With LAK on r2SCAN geometries, we obtain for a Zn atom (bonded to 4 O; 3.69 Å from the defect) at an O vacancy (charge +2; the missing O was bonded to 2 In and 1 Ga; nearest metals In at 2.1 Å, In at 2.5 Å, Ga at 2.6 Å, Ga at 3.2 Å and Zn at 3.6 Å) in low-density non-crystalline InGaZnO$_4$ (mass density 5.53 g/cm³) (remark: such values missed their lab check; a learned potential made the glass; includes a lasting rearrangement of the glass) a ⁶⁷Zn quadrupole coupling constant (C_Q) of 28.1 MHz.
Calculations on the reaction N2H4 → NH2* + NH2* (dissociative adsorption) on W(110) clean surface (1.13 nm² surface cell) with r2SCAN+rVV10 yield a d(N–N) at the TS (bond cleaved) of 1.80 angstrom and a lower bound on ν$_{imag}$ at the transition state of 626 cm⁻¹.
Calculations on the gas-phase reaction Ru(EtCp)Et(CO)2 + SiH4 → Ru(EtCp)H(CO)2 + SiH3Et with transition-state theory on ωB97M-V//PBE0-D3(BJ) (remark: not checked against measurements; oxidative addition wasn't searched) yield a log10 of the effective first-order rate constant in s⁻¹ for 100 Pa of coreactant at 200 °C of -31.0, a log10 of the effective first-order rate constant in s⁻¹ for 100 Pa of coreactant at 300 °C of -25.1 and a log10 of the effective first-order rate constant in s⁻¹ for 100 Pa of coreactant at 400 °C of -21.0.
With LAK on r2SCAN geometries, we obtain for an In atom (bonded to 5 O; 2.53 Å from the defect) at interstitial H (charge +1; as a hydroxyl; nearest metals In at 2.5 Å, In at 2.6 Å, In at 2.9 Å, In at 3.1 Å and In at 3.3 Å) in amorphous In$_2$O$_3$ (remark: such values missed their lab check, which had only other elements; a learned potential made the glass; the structure isn't a minimum in HSE06) a C_Q (e²qQ/h) of ¹¹⁵In of 332 MHz.
With hybrid DFT (HSE06), we obtain for the oxygen-oxygen pair (O$_\text{i}$–O$_\text{i}$) in 4H-carborundum (4H polytype, charge -1, spin 1/2, about C1 symmetry, nucleus: C with 4 Si at 1.87 to 1.92 Å, 4.56 Å from the atom with the most spin) (remark: this charge is never the stable one) a ¹³C Fermi contact term a of 20.6 MHz, a ¹³C anisotropic hyperfine parameter b (A∥ = a + 2b) of 6.43 MHz, a spin density integrated over the atom's Voronoi cell of 0.059 electrons, a s-projected spin magnetization within the atom's PAW sphere of 0.004 electrons and a spin-up minus spin-down p occupation in the atom's PAW sphere of 0.035 electrons.
Calculations on an O atom (neighbours Ga at 1.85 Å (which has 4 O), In at 2.06 Å (4 O), In at 2.14 Å (5 O); 2.52 Å from the defect) at an O vacancy (charge 0; the missing O was bonded to 4 In; nearest metals In at 1.8 Å, In at 2.2 Å, In at 2.3 Å, In at 2.5 Å and In at 3.7 Å) in amorphous indium gallium zinc oxide with an atomic ratio of In:Ga:Zn = 5:1:3 with LAK with a full core hole on r2SCAN geometries (remark: such values missed their lab check; a learned potential made the glass) yield a ΔE$_{onset}$ (O K-edge XAS, relative to the same atom without the defect) of -0.32 eV and a ΔE$_{centroid}$ (O K-edge XAS, relative to the same atom without the defect) of -0.29 eV.
Calculations on polar orthorhombic (Pca21) ZrO2 with Al on 6.25% of the cation sites and compensating vacancies on 1.56% of the O sites ((001) film at -1% biaxial strain, one quasi-random Zr30Al2O63 cell) with DFT-PBEsol (remark: not checked against measurements) yield a cell length a of 5.188 angstrom, a cell parameter b of 4.983 angstrom and a cell parameter c of 5.088 angstrom.
Calculations on the acid ionization [MoO$_2$(C$_2$O$_4$)(H$_2$O)$_2$](aq) ⇌ H⁺(aq) + [MoO$_2$(C$_2$O$_4$)(OH)(H$_2$O)]⁻(aq) (ligand, in any protonation state: oxalate) with ωB97M-V/SMD//B3LYP-D4 with 12 explicit outer waters plus a DLPNO-CCSD(T) correction found without them (remark: the same calculation in ωB97M-V/SMD missed its lab check; the method's mean absolute error on like measurements is 1.9 log units) yield an acidity constant pK_a at 25 °C of 0.4.